According to r²SCAN+rVV10, NiAg6Al (space group P4/mmm) has a density of states within about 0.2 eV of the Fermi energy of 0.410 states/eV per atom.

According to r²SCAN-L, Ni3InSn2 (space group P6/mmm, No. 191) has a density of states within about 0.2 eV of the Fermi energy of 0.371 states/eV per atom.

According to DFT (PBEsol), Ti2WPt3 (space group P3m1, No. 156) (under 9 GPa pressure) (remark: doubtful: the average over energy may be far from the value at the Fermi level itself, and can even change the other way) has a density of states within about 0.2 eV of the Fermi energy of 1.080 states/eV per atom.

According to WC, Ru7Co (space group Fm-3m) has a density of states within about 0.2 eV of the Fermi energy of 1.069 states/eV per atom.

At the DFT (PBEsol) level, SnWSSe3 (space group Pm, No. 6) shows a density of states within about 0.2 eV of the Fermi energy of 0.247 states/eV per atom.

According to DFT-LDA, TaMoSi2C4 (space group P3m1) has a density of states within about 0.2 eV of the Fermi energy of 0.447 states/eV per atom.

At the r2SCAN meta-GGA level, Au2Ag6Sb (space group Immm, No. 71) (remark: doubtful) shows a density of states within about 0.2 eV of the Fermi energy of 0.241 states/eV per atom.

At the optB86b-vdW level, HfNiSi2 (space group Cmcm) shows a density of states within about 0.2 eV of the Fermi energy of 0.191 states/eV per atom.